Computed values

Formula; Symmetry; Case; Method; Remark; Result
monoclinic C2H6Hg2O6S2; C2/c, No. 15; under an applied pressure of 4.5 GPa; HSEsol+SOC; doubtful; harmonic average of the effective mass of holes over crystal directions 1.343 m₀
triclinic C10H8N2O2Te; P-1, No. 2; -; rVV10; doubtful; harmonic average of the effective mass of holes over crystal directions 1.899 m₀
triclinic C8H5ClP4; P-1, No. 2; -; LDA; -; harmonic average of the effective mass of holes over crystal directions 1.937 m₀
rhombohedral SrPdSb2O6; R3, No. 146; -; PBEsol; doubtful: two programs disagree under PBEsol; "harmonic average of the effective mass of holes over crystal directions 5.492 m₀; elastic tensor component C11 78.78 GPa; elastic tensor component C12 106.2 GPa; elastic tensor component C33 49.98 GPa"
orthorhombic Ca2BiTlS5; Cmc21, No. 36; under an applied pressure of 6 GPa; r²SCAN; -; harmonic average of the effective mass of holes over crystal directions 0.640 m₀
tetragonal CuAuAl2S4; I-4, No. 82; under an applied pressure of 2 GPa; LDA; -; harmonic average of the effective mass of holes over crystal directions 0.730 m₀
triclinic H3Se2; P1, No. 1; -; TASK; doubtful; harmonic average of the effective mass of holes over crystal directions 1.904 m₀
SrHfPb2O6; P4mm; -; r²SCAN; doubtful; harmonic average of the effective mass of holes over crystal directions 1.426 m₀
tetragonal BeLi2SiTe4; I-42m, No. 121; -; PBEsol; doubtful; harmonic average of the effective mass of holes over crystal directions 0.756 m₀
In2Si2O7; Fd-3m; +1.8% shear strain between [001] and [110]; PBEsol; doubtful; harmonic average of the effective mass of holes over crystal directions 1.610 m₀
tetragonal BaBiSe2F; P4/nmm, No. 129; uniaxially strained by +1.5% along [110], zero transverse strain; PBEsol; doubtful: two programs disagree under PBEsol; harmonic average of the effective mass of holes over crystal directions 0.338 m₀
monoclinic Ag2CdGeS3Se; Cm, No. 8; -; SCAN+rVV10; -; harmonic average of the effective mass of holes over crystal directions 0.316 m₀
C16H22N2O4S; P1; at 2 GPa; optB88-vdW; -; harmonic average of the effective mass of holes over crystal directions 1.082 m₀
Al7P4Sb3; R3; -2% biaxial strain in the (11-20) plane; SG4; -; harmonic average of the effective mass of holes over crystal directions 0.313 m₀
monoclinic C4H9NO4Se; Pc, No. 7; biaxially strained by +1.6% in the (001) plane, cell otherwise fixed; r²SCAN+D3(BJ); -; "harmonic average of the effective mass of holes over crystal directions 2.486 m₀; ΔE vs. the undeformed cell 0.559 meV/atom; mean in-plane normal stress in the tension-positive convention 0.565 GPa"
triclinic C8H6I4; P-1, No. 2; -; r²SCAN+D4; -; harmonic average of the effective mass of holes over crystal directions 1.233 m₀